HSE06 ΔSCF on r2SCAN geometries gives a Ga atom (neighbours O at 1.82, 1.87 and 1.89 Å; H at 1.58 Å; nearest metal Zn at 3.20 Å; 1.58 Å from the defect) at an O vacancy with one H 3.4 Å away (charge -1; as H on metal; the missing O was bonded to 1 In, 1 Ga and 2 Zn; the metals nearest to the vacant site are In at 1.4 Å, In at 2.1 Å, In at 2.1 Å, Zn at 3.0 Å and Ga at 3.4 Å) in amorphous In-Ga-Zn-O (In:Ga:Zn = 4:2:3) (remark: not checked against measurements; a learned potential made the glass; metals trap two of the electrons, and in HSE06 such forms are almost never as stable as charge +1; without the cell's charged background, about 0.2 eV higher per unit of positive charge) a Ga 2p BE shift vs. mean Ga BE of the defect-free film of 0.22 eV.
rev-vdW-DF2 gives an ordered monolayer of the thiol C6H6S (R-SH → RS* + H*, R = phenyl, H* on a surface anion) on bare RuO2(110) (remark: this kind of calculation missed its lab check; r2SCAN+rVV10's magnetism here may be an artefact; at one density or more, without spin, though the layer may be magnetic) a most stable coverage by energy per molecule (among 2.55, 3.4 and 5.1) of 2.55 molecules/nm².
r²SCAN predicts that S on As's site next to interstitial H in CuAu-I ordered InGaAs2 (P-4m2) (In and Ga in alternate (001) planes (the real alloy is mostly random), charge 0) has a Q_Ga (Bader, single atom at r = 1.0 Å from the defect centre) of 0.75 e, an average partial charge from Bader analysis of 2 arsenic atoms 2.5 Å away from the defect center of -0.70 e, a Q_As (Bader, single atom at r = 2.8 Å from the defect centre) of -0.69 e, a Q_Ga (Bader, single atom at r = 4.1 Å from the defect centre) of 0.80 e, a q_Bader(In) at 4.2 Å from the defect centre (mean of 2 atoms, lower-valued of 2 distinct sets there) of 0.74 e and a 2-atom average QTAIM charge for the higher-valued of 2 kinds of In site 4.2 Å from the defect centre of 0.81 e.
r2SCAN+rVV10//rev-vdW-DF2 predicts that the reaction Cu(P(CH3)3)(acac)* → Cu(CH3C(O)CHC(CH2)O)(P(CH3)3)* + H* on Al-terminated θ-CuAl2(001) precovered with 16.4 H per nm² (1.83 nm² cell, acac: acetylacetonate) (remark: the same calculation in rev-vdW-DF2 missed its lab check on clean surfaces' barriers; the surface itself rearranges; the layer rearranges into a higher form than its reference, and a lower one may exist; may include a further rebuilding of the surface; a lower path, on which other bonds change too, may exist; the clean surface was searched harder than the layer) has an ETS(covered) − ETS(clean), both relative to the gas phase of 1.41 eV.
rev-vdW-DF2 predicts that an ordered monolayer of the alcohol C18H38O (R-OH → RO* + H*, R = octadecyl, H* on a surface anion) on bare tetragonal SrTiO3(001), TiO2-ended (coverage 4.95 molecules nm⁻², 3 per surface cell) (remark: protons moved, so the layer isn't quite the equation's product) has a tail gauche bond count of 0 per cell, an average number of bonds formed with the substrate of 1 per molecule and a mean O_ads–Ti_surf bond length of 1.99 Å.
r2SCAN on r2SCAN+rVV10 geometries gives a surface C atom (bonded to H and 3 Si; level with the adsorbate-free surface's top heavy atom) beside reacted H2S (split into SH (on Si) and H (on C)) on bare 4H-SiC(11-20) (at a coverage of 0.93/nm²) (remark: other products may be lower) a C Bader charge (ground state) of -2.10 e and a Bader charge on core-ionised C, counting the hole's positive charge of -2.05 e.
rev-vdW-DF2 gives an ordered monolayer of the amine C18H39N (R-NH2 → RNH2*, R = octadecyl) on clean β-Mo2N(001) (coverage 3.69 molecules nm⁻², 2 per surface cell) (remark: this kind of calculation missed its lab check; r2SCAN+rVV10's magnetism here may be an artefact) a monolayer thickness d between the uppermost atoms of the uncoated substrate and of the molecules, neglecting H of 16.2 Å.
rev-vdW-DF2 gives a bilayer of MoSiGeN4 (N-Si-N-Mo-N-Ge-N from the bottom) on MoSiGeN4 (N-Ge-N-Mo-N-Si-N from the bottom) sliding from AbBcBbA BcCaCcB to AbBcBbA CaAbAaC stacking (stacking written from the bottom layer up, anion sites capitalized) (remark: not checked against measurements) a line energy of a shear domain wall in the Frenkel-Kontorova model of 1.540 eV/nm, a tensile domain wall energy (Frenkel-Kontorova model) of 2.598 eV/nm and a tensile DW width (FK model) of 11.29 nm.
optB86b-vdW on r2SCAN geometries gives a neutral Si vacancy defect in IrSi (#62) (chemical potentials bounded by the elemental phases or spontaneous vacancy formation, competing compounds not considered) (remark: not checked against measurements) an E_f (Ir-rich) of 2.17 eV and an E_f (Si-rich) of 3.47 eV.
transition-state theory on HSE06-D3(BJ)//r2SCAN+rVV10 predicts that the reaction N-H* + GeMe4 → N-GeMe3* + CH4 (first ligand exchange) on β-Si3N4(0001) (NH2: 6.0/nm², NH: 6.0/nm²) (1.50 nm² supercell) (remark: r2SCAN+rVV10 missed its lab check on barriers) has a log_10 k(100 °C) for barrier crossing by the adsorbed reactant (k in s⁻¹) of -20.0, a log_10 k(200 °C) for barrier crossing by the adsorbed reactant (k in s⁻¹) of -13.2, a log_10 k(300 °C) for barrier crossing by the adsorbed reactant (k in s⁻¹) of -8.8 and a log_10 k(400 °C) for barrier crossing by the adsorbed reactant (k in s⁻¹) of -5.7.
r2SCAN+rVV10 predicts that the reaction I(g) → I(surface) on ZrN(100) + 1.2 I/nm² (adsorbed on the bare surface) (0.84 nm² surface cell) (remark: not checked against measurements) has a mean reaction energy between zero coverage and this coverage of -3.86 eV.
r²SCAN predicts that Zr diffusion by exchange with a vacancy in TaSi2 (#180) (replacing tantalum, with a tantalum-site vacancy as its partner) has a Bader atomic charge of zirconium in the transition-state configuration of 1.32 e, a transition-state zirconium magnetic moment of 0 Bohr magnetons, a relaxation volume at the saddle point of 9.7 Å³, a closest Zr-Si contact in the saddle-point configuration of 2.63 Å and a closest Zr-Ta contact in the saddle-point configuration of 3.21 Å.
HISS predicts that a Sb-on-Ga antisite defect in zinc blende GaSb (μ_tot(q = +1) = 1 μB, μ_tot(q = 0) = 0 μB) (remark: such values missed their lab check) has a ΔE_rel at q = +1, initial geometry q = 0 of 0.07 eV, a Huang-Rhys parameter for charge state +1, from the relaxed geometry of charge state 0 of 6.0, an effective vibrational energy ħΩ of the charge +1 state along the +1/0 configuration coordinate of 11 meV, a ΔE_rel at q = 0, initial geometry q = +1 of 0.07 eV, a Huang-Rhys parameter for charge state 0, from the relaxed geometry of charge state +1 of 5.7 and an effective vibrational energy ħΩ of the charge 0 state along the +1/0 configuration coordinate of 11 meV.
r²SCAN predicts that RuSi (Pm-3m) (in compression along [100], other stresses relaxed) (remark: past the first instability in r2SCAN) has a frequency of the softest non-translational phonon mode in a small supercell under 12% compressive strain (negative values denote imaginary modes) of -0.76 THz and a frequency of the softest non-translational phonon mode in a small supercell under 14% compressive strain (negative values denote imaginary modes) of -3.83 THz.
r2SCAN+rVV10 gives the band of the C-C stretch of CH3 bonded to C (mixed with the rock of CH3 bonded to C; antisymmetric N-C stretch of CH2 bonded to C and N; the 3rd highest in wavenumber of 3 such; one mode per cell) at the reacting site after the step O-H* + SiMe3(NEt2) → O-SiMe2(NEt2)* + CH4 on α-cristobalite SiO2(101) with 4.9 single silanols per nm² (1.6 nm² cell) (remark: such values missed their lab check in r2SCAN+rVV10; the product may have lower forms) a harmonic frequency ω of 916 cm⁻¹ and a harmonic frequency of the deuterated isotopologue (D replacing H) of 745 cm⁻¹.
HSE predicts that B incorporated on the Ga sublattice next to a Be interstitial defect in wurtzite GaN (#186) (charge +1, spin 1/2, about Cs symmetry, nucleus: Ga with 4 N at 1.93 to 2.08 Å, 2.5 Å from the atom with the most spin, mean of 2 alike) (remark: this charge is never the stable one; the isotropic part lacks core polarization) has a smallest-magnitude principal value of the ⁶⁹Ga hyperfine tensor of -46.5 MHz, an intermediate-magnitude principal value of the ⁶⁹Ga hyperfine tensor of -76.1 MHz and a ⁶⁹Ga A-tensor eigenvalue of largest magnitude of -76.7 MHz.